Calculated properties

O1 Ra4 S3 (C2/m) | HSE06 | calculated E_gap 2.94 eV
Cu1 Ni2 Ru1 (P-6m2) | MACE-MPA-0 (machine-learned potential) | lowest zone-center optical phonon frequency (negative if imaginary) 89.37 cm⁻¹
Li5 P1 Se1 (P4/mmm) | AFQMC | cohesive energy Ec 3.080 eV atom⁻¹
ordered CaS0.5Se0.5 (R-3m), under uniaxial strain of +1.5% in the [0001] direction | PBEsol | energy difference ΔE with respect to the unstrained lattice 1.279 meV per atom | σ (uniaxial, tension positive) 1.180 GPa
Sn1 Sr1 Te2 (Cm) | PBEsol | hole conductivity effective mass (directional harmonic mean) 0.132 m_0
ordered Cd0.2Zn0.8Se0.4Te0.6 (R3m), under uniaxial strain of -1% in the [1-100] direction | r2SCAN+D4 | energy difference ΔE with respect to the unstrained lattice 0.526 meV per atom | σ (uniaxial, tension positive) -0.624 GPa
O1 Zr3 (R-3c) | rSCAN | N(E) within ~0.2 eV of EF 0.380 states/eV per atom
ZrOHI (R-3m), on the lattice of ThOHI | HSE06+D3(BJ) (remark: without LO-TO splitting) | highest-frequency Γ mode without LO–TO splitting 900 cm⁻¹
Zn6S3Se2Te (P31m) | Stillinger-Weber (force field) (remark: without LO-TO splitting) | highest-frequency Γ mode without LO–TO splitting 436 cm⁻¹
Ba1 Cl1 N3 (P2_1/m) | LDA (remark: doubtful: it includes the strain energy of another functional's geometry) | formation enthalpy -1.20 eV atom⁻¹
Cs2Mg3Zr2S8 (P-1) | r²SCAN (remark: without LO-TO splitting) | highest-frequency Γ mode without LO–TO splitting 393 cm⁻¹
Ti2Mo2C3 (I4/mmm) | PET-OMat-S (machine-learned potential) | mean atomic volume 11.6 A^3/atom
Cs2 Li1 Sb1 (F-43m) | PBEsol | mean atomic volume 36.4 A^3/atom
Ti2ZnAl3 (R-3m) | HSE06 (remark: doubtful: a missing or small moment may come from starting with too little spin, or none; without LO-TO splitting) | highest-frequency Γ mode without LO–TO splitting 542 cm⁻¹
GdVO4 (gadolinium vanadate) (P2/c), in the GdTaO4 lattice | PBEsol | calculated E_gap 1.88 eV
Au1 Se2 (P6_3/mmc) | r2SCAN+SOC | N(E) within ~0.2 eV of EF 0.559 states/eV per atom
KTlI2 (R3m) | SG4 | single-crystal elastic constant C13 10.71 GPa | single-crystal elastic constant C33 24.43 GPa | single-crystal elastic constant C44 8.79 GPa | νH 0.319 | polycrystalline P-wave velocity 2.052 km s⁻¹ | aggregate shear-wave velocity VS 1.059 km s⁻¹
Cu1 In3 P2 S2 (P-4m2) | SevenNet-l3i5 (machine-learned potential) | formation enthalpy -0.36 eV atom⁻¹
Pd3 Se5 Te1 (R3) | rev-vdW-DF2 | mean atomic volume 21.4 A^3/atom
ZrTiPd (P4/mmm) | SevenNet-l3i5 (machine-learned potential) | mean atomic volume 18.2 A^3/atom
Al3 As5 B1 Ga1 (R3m), under biaxial strain of -1.5% in the (0001) plane | r2SCAN+D3(BJ)-ATM | mean atomic volume 20.4 A^3/atom
B2 iron monosilicide | r²SCAN | mean atomic volume 10.1 A^3/atom
ordered V3Al0.5Ga0.5 (Pm-3), in the V6AlSn lattice | PBEsol+SOC | N(E) within ~0.2 eV of EF 1.815 states/eV per atom | maximum atom-resolved spin moment 0.272 μB | maximum magnitude of the site-projected orbital moment 0.005 μB
LuNbSe4 (C2/c) | SevenNet-l3i5 (machine-learned potential) | G_VRH 17.14 GPa | isotropic Young's modulus in the Voigt–Reuss–Hill (VRH) scheme 46.79 GPa | νH 0.365 | polycrystalline P-wave velocity 3.491 km s⁻¹ | aggregate shear-wave velocity VS 1.611 km s⁻¹ | θD^el 186.2 K